PBEsol run on (411) twin boundary of C11b-MoSi2 (remark: not checked against measurements) finished: grain-boundary energy, γ_GB = 1.998 J/m2
HSE06 run on near-interface Si dangling bond (back bonds: 2 Si, 1 O) in Al2O3 on Si(001), 0.6 Å into the Si from interface 1, the upper (001) face of Si against Al2O3, total charge 0, reaction: Si• + NH3 → Si-NH2 + H (remark: one path at one site in one model; the bonds that change differ from those named; the released atom ends up bonded, not free; not checked against measurements) finished: reverse barrier = 0.26 eV
HSE06 ΔSCF on r2SCAN+rVV10 geometries run on α-cristobalite SiO2(101) with 4.9 single silanols per nm², C atom (in C6H15HfO3; bonded to 2 H, O and C; one of 3 alike) of the adsorbed product of the step O-H* + Hf(OEt)4 → O-Hf(OEt)3* + EtOH, coverage 0.61 per nm² (remark: not checked against measurements; the product may have lower forms) finished: core-level C 1s binding-energy shift (relative to C bonded to 2 H, O and C in gaseous Hf(OEt)4) = -0.08 eV
transition-state theory on rev-vdW-DF2//r2SCAN+rVV10 run on β-Si3N4(0001) with mixed OH/NH termination (6.0 and 6.0 groups per nm², respectively), MoO2Cl2 adsorbed on a full inhibitor layer of (dimethylamino)trimethylsilane (bound by SiMe3(NMe2) + H* → SiC3H9* + C2H7N; 2.0 per nm²), less one molecule per cell,, 1.50 nm² supercell (remark: not checked against measurements; the slab has a lower form; with estimated vibrations) finished: molecular desorption activation energy from the local Arrhenius slope at 400 °C = 0.53 eV, log10 of the first-order rate constant for molecular desorption in s⁻¹ at 250 °C = 11.9, log10 of the first-order rate constant for molecular desorption in s⁻¹ at 400 °C = 13.0
HSE06 on r2SCAN geometries run on low-density a-InGaZnO4 (ρ = 5.24 g/cm³), O atom (bonded to 3 In and 1 Ga at 1.97 to 2.20 Å), non-defective cell, melt-quench realization 1 (remark: such values missed their lab check; a learned potential made the glass) finished: ¹⁷O NMR quadrupolar coupling parameter C_Q = -3.20 MHz
RPBE ΔSCF on r2SCAN+rVV10 geometries run on bare Rh(111), N atom (in C2H6NSi; bonded to 2 C and Si) of reacted SiH3(NMe2) (split into C2H6NSi (on Rh) and 3 × H (on Rh)), coverage 1.01 per nm² (remark: its lab check passed, but had no case like this; other products may be lower) finished: N 1s binding energy (referenced to the Fermi level, calibrated to one measured line) = 398.37 eV
r2SCAN+rVV10 run on single Cu adatom on the W(110) surface whose outermost layer is one-quarter Au (remark: the added element's arrangement is assumed) finished: d_min(adatom–W) at the saddle point of the lowest-energy hopping path = 2.42 Å, Δz from the clean surface's topmost atom, at the saddle point of the hop with the lowest activation energy = 1.71 Å, net atomic charge from Bader analysis at the saddle of the easiest hop = 0.02 e, unsigned Hirshfeld spin moment of the adatom in the transition state for the easiest hop = 0.00 μB
ωB97M-V//PBE0-D3(BJ) run on the gas-phase reaction W(CO)5(OH2) → W(CO)4(OH2) + CO (remark: this method missed its lab check) finished: enthalpy of bond dissociation at 298 K = 151.0 kJ/mol, ΔG (298 K, 1 bar) = 108 kJ/mol, ΔG (500 K, 1 bar) = 77 kJ/mol, ΔG (700 K, 1 bar) = 47 kJ/mol
HSE06 on r2SCAN+rVV10 geometries run on rock salt Al0.83Sc0.17N with compensating vacancies on 2.08% of the cation sites and compensating vacancies on 2.08% of the N sites, stress-free, Al39Sc8N47 SQS supercell, one configuration (remark: not checked against measurements) finished: valence band top measured from that of the wurtzite phase, using anion alignment = -0.14 eV, CBO with respect to the wurtzite phase (anion-aligned, positive if higher than in wurtzite) = 0.32 eV
r2SCAN+rVV10 with HSE06 band edges run on GeAsSe (Pnna), interstitial Fe (Fe_{i}) (remark: a lower state may be missing; less sure for a partly filled d or f shell) finished: transition level ε(+1/+2) measured from the VBM = 0.74 eV, transition level ε(+1/+2) measured down from the CBM = 1.53 eV, transition level ε(0/+1) measured from the VBM = 1.53 eV, donor ionization energy (0/+1) = 0.73 eV, acceptor ionization energy (-1/0) = 2.17 eV, transition level ε(-1/0) measured down from the CBM = 0.10 eV
harmonic transition-state theory on RPBE//rev-vdW-DF2 run on CH2C(C)O* + O* -> CHC(C)O* + OH* on Mo (110) finished: log₁₀(k_1/s⁻¹), forward step, per site with θ = 1 for each adsorbed reactant, T = 200 °C = -6.1, log₁₀(k_1/s⁻¹), forward step, per site with θ = 1 for each adsorbed reactant, T = 300 °C = -2.8, log₁₀(k_1/s⁻¹), forward step, per site with θ = 1 for each adsorbed reactant, T = 400 °C = -0.5, log10 of the backward rate constant in site⁻¹ s⁻¹ at 300 °C and unit coverages = 8.2
r2SCAN+rVV10 run on SiH4/RuO2(110), clean surface, adsorbed without dissociation, 0.85/nm² (remark: the slab's magnetism is unchecked; the slab's magnetism is probably much exaggerated; at best metastable, as a reacted form is lower in r2SCAN+rVV10) finished: surface deformation energy = 0.44 eV, molecular deformation energy on adsorption = 1.74 eV, interaction energy of the deformed adsorbate and surface = -3.20 eV, nonlocal dispersion component of E_ads = -0.30 eV, adsorption-induced change in zero-point energy = 0.12 eV, highest harmonic wavenumber of the adsorbate = 2281 cm-1
DD-PBE0 run on F interstitial in amorphous In-Ga-Zn-O (In:Ga:Zn = 4:2:3), site occupied as fluoride at defect charge -1, F lying 2.00 Å from one Zn and 2.24 and 2.25 Å from two In cations, electron chemical potential at the CBM, ½F2 reference state (remark: a learned potential made the glass; not checked against measurements; one site in one model) finished: formation energy in charge state -1 = -3.21 eV
r2SCAN-D4//ωB97X-D3(BJ) run on gaseous TiCl(OH)2, name: chlorodihydroxotitanium (remark: not checked against measurements; a ground state's spin is unsure) finished: adiabatic electron affinity E_ea = 0.55 eV, vertical photodetachment energy of the anion = 1.11 eV
r2SCAN+rVV10 run on Pt6 cluster on Cu(111), non-reacted adsorption configuration (remark: this method missed its lab check; a larger cell may hold a lower, longer shape) finished: energy of the heaped or upright form less the flat-lying form = 1.44 eV
r2SCAN+rVV10//rev-vdW-DF2 run on CH3CH(CH3)OH* dissociation to CH3CH(CH2)OH* + H* at the (111) surface of iridium (remark: not checked against measurements) finished: ΔE of reaction with adsorbates at infinite separation = -0.34 eV
ωB97X-D3(BJ) run on gaseous SiH3(CH2tBu), name: (neopentyl)silane finished: silicon–hydrogen distance (centre to ligand) = 1.489 Å, silicon–carbon distance (centre to ligand) = 1.878 Å, min ∠C-Si-H = 108 deg, maximum bond angle θ(C-Si-H) = 113 deg, H-Si-H bond angle = 108 deg
PBE0-D3(BJ)//ωB97X-D3(BJ) run on ion-pair production in the gas phase (e + AlF3(C2H4) → AlF2(C2H4)⁺ + F⁻ + e) (remark: not checked against measurements) finished: thermodynamic threshold energy at 0 K = 10.25 eV
transition-state theory on r2SCAN+rVV10 run on H-covered Ge(111) with one adatom bound to each topmost Ge, etch step (*Ge)3GeH + HF(g) + HF(g) → (*Ge)3GeF + HF(g) + H2(g) (HF replacing H, with a second HF as the proton's relay), 1.25 nm² surface cell (remark: this method missed its lab check on barriers) finished: log10 k (k in s⁻¹, reaction from the adsorbed state, 25 °C) = -6.5, log10 k (k in s⁻¹, reaction from the adsorbed state, 250 °C) = 1.3, log10 k (k in s⁻¹, reaction from the adsorbed state, 600 °C) = 5.3
HSE06+rVV10 on r2SCAN+rVV10 geometries run on one Bi atom on free-standing nanoporous graphene with a H-terminated one-ring pore (6 C atoms removed, 6 rim atoms each bonded to one H) (remark: the same calculation in r2SCAN+rVV10 missed its lab check) finished: E_b at the lowest-energy site, relative to the free atom (positive = bound) = 0.27 eV, energy of the transition state for crossing the sheet, with the free atom as zero = 1.59 eV, energy change from an adatom on the pristine sheet to the most stable site = -0.07 eV, E_TS for penetration vs. adatom on the pristine sheet = 1.79 eV
LDA run on wurtzite AlN containing 33.3 at.% yttrium relative to total cations, (0001) monodomain film, in-plane biaxial strain -2%, a single quasi-random Al32Y16N48 configuration (remark: not checked against measurements) finished: stress-form piezoelectric constant (e33) = 1.80 C m⁻², stress-form piezoelectric constant (e31) = -0.94 C m⁻², stress-form piezoelectric constant (e15) = -0.66 C m⁻², e31,f piezoelectric coefficient of a substrate-clamped film = -1.93 C m⁻²
HSE06-D3//r2SCAN+rVV10 run on H2O adsorbed on unpassivated 4H-SiC(11-20), coverage 0.93 per nm², reacted: split into OH (on Si) and H (on C), 1 O-H bond opened (remark: the same calculation in r2SCAN+rVV10 missed its lab check; other products may be lower) finished: reactive adsorption energy from the gas (negative if exothermic) = -3.39 eV
DLPNO-CCSD(T)/CBS//B3LYP-D4 plus ωB97M-V/SMD solvation with no outer waters and a literature proton hydration energy run on deprotonation of C3H8NO3⁺ to C3H7NO3 and H⁺ in aqueous solution, ligand, in any protonation state: L-serinate (remark: the same calculation in ωB97M-V/SMD missed its lab check; the method's mean absolute error on like measurements is 3.2 log units) finished: dissociation constant (pKa, 25 °C) = 1.9
LAK on r2SCAN geometries run on amorphous Ga2O3, O atom (bonded to 4 Ga; 2.69 Å from the defect) at an O vacancy (charge 0; the missing O was bonded to 3 Ga; nearest metals Ga at 1.5 Å, Ga at 1.7 Å, Ga at 2.0 Å, Ga at 2.8 Å and Ga at 3.1 Å) (remark: such values missed their lab check; a learned potential made the glass) finished: ¹⁷O NMR quadrupolar coupling parameter C_Q = 2.66 MHz
r2SCAN+rVV10 run on Ag single atom + 2 V_Se2 (adjacent columns) in free-standing 1H-MoSe2 monolayer, as adsorbed finished: QTAIM charge of Ag = 0.15 e, local magnetic moment on the Ag atom from Hirshfeld partitioning = 0.00 μB, M_tot = 1 μB, minimum Ag–Mo distance = 2.80 Å
CCSD(T)//ωB97X-D3(BJ) run on gaseous TeO2Br, name: bromodioxotellurium (remark: not checked against measurements) finished: vertical ionisation energy (VIE) = 10.79 eV, adiabatic ionization potential with rearrangement of the cation = 9.48 eV, EA (vertical) = 4.14 eV, adiabatic electron affinity E_ea = 4.47 eV, vertical photodetachment energy of the anion = 4.63 eV
r2SCAN-D4//ωB97X-D3(BJ) run on gas-phase dissociative ionization e⁻ + Rh(acac)(C2H4)2 → Rh(C2H4)2⁺ + acac + 2 e⁻, acac: acetylacetonato (remark: not checked against measurements; a ground state's spin is unsure) finished: thermodynamic threshold energy at 0 K = 10.69 eV
transition-state theory on optB88-vdW//r2SCAN+rVV10 run on TiN(111) with θ(O) = 1 at the next N sites and θ(H) = 1/3 on top of the O, reaction O-[C5H13O2Si]* + Ru(EtCp)2 → O-Ru(EtCp)* + [C5H13O2Si]EtCp (Ru(EtCp)2 = bis(ethylcyclopentadienyl)ruthenium) at a full inhibitor layer of trimethoxy(propyl)silane (bound by Si(nPr)(OMe)3 + H* → SiC5H13O2* + CH4O; 1.8 per nm²), lateral cell area 1.62 nm², under 10 Pa of gas (remark: not checked against measurements; a surface atom is drawn up, over an unknown barrier; from a constrained structure, not a true saddle; other bonds change too; with estimated vibrations) finished: log10 of the first-order rate constant for reaction of the adsorbed species, in s⁻¹, at 250 °C = -44.3
r2SCAN + spin-orbit coupling + Boltzmann transport with a constant mean free path run on Sr3Ge2N2 (P21/m), r2SCAN cell and atomic positions, with c > a > b (remark: the same calculation in r2SCAN missed its lab check; so anisotropic that a polycrystal's value can lie far from the mean; numerically unsure, as it hardly conducts in one direction) finished: apparent carrier concentration from the magnitude of the mean Hall coefficient at 295 K = 2.85 ×10²² cm⁻³
r2SCAN+rVV10 run on vacancy-compensated Ba-doped HfO2 (monoclinic, P21/c) with 3.12% Ba on cation sites and 1.56% vacancies on O sites, in-plane lattice fixed to the polar phase's (001) plane at +1% biaxial strain, most stable orientation of this phase, one Hf31BaO63 special quasirandom structure (remark: not checked against measurements) finished: energy relative to the polar o-phase (Pca2_1) film = -27.7 meV per formula unit
HSE06 run on O-deficient site (V_O) with added F close to the a-Al2O3/a-InGaZnO4 interface, 2.0 Å from interface 2 on the amorphous Al2O3 side (remark: one site in one model; a lower structure may be missing; not checked against measurements) finished: energy gain on capture of a free F atom (positive if bound), Fermi level at the a-InGaZnO4 valence band maximum = 2.59 eV, binding energy E_b referenced to an isolated F atom, positive for a bound state, for the Fermi level at the middle of the amorphous InGaZnO4 band gap = 3.91 eV, F binding energy with E_F at the conduction band edge of a-InGaZnO4 (free-atom reference, positive = bound) = 5.22 eV
a collision-limit estimate on ωB97M(2)//PBE0-D3(BJ) run on gas-phase reaction WOF4 → WF4 + O (remark: not checked against measurements) finished: log10 of an upper bound on the high-pressure rate constant in s⁻¹ at 200 °C = -58.9, log10 of an upper bound on the high-pressure rate constant in s⁻¹ at 300 °C = -45.5, log10 of an upper bound on the high-pressure rate constant in s⁻¹ at 400 °C = -36.1